formula & space group & functional & abs(m_s) on Cm (SOC) [Bohr magnetons] \\
\hline
Pb₂Cm₂O₇ & Fd-3m & DFT-r2SCAN & 6.23 \\